When La-for-Ti substitution in amorphous TiSi (sample mean, one value per site) is calculated with PBEsol on r2SCAN geometries (remark: not checked against measurements; a learned potential made the glass; some hops differ from the host atom's; only 1 site gave a value; sites were chosen for an easy hop of the host's atom), the Q − Q_self for the vacancy hop, with Ti as the self-diffusing atom (barrier difference less binding) is -1.41 eV.